Formula & Symmetry & Theory & Calculated band gap [eV] \\
\hline
ordered ZnSe$_{0.5}$Te$_{0.125}$S$_{0.375}$ & R3m, no. 160 & PBEsol & 1.00 \\
ordered Ba$_{0.5}$Sr$_{0.5}$RuO$_3$ & I$\bar{4}$2m, no. 121 & HSE06 & 0.00 \\